Calculated properties

When trigonal AuAg2Cd (No. 164) is calculated with PET-MAD-S 1.6 (machine-learned potential), the lowest optical phonon at the zone centre (negative if imaginary) is 44.75 cm⁻¹. When hexagonal close-packed Zr (under 4.5 GPa pressure) is calculated with EAM (force field), the lowest optical phonon at the zone centre (negative if imaginary) is 77.89 cm⁻¹.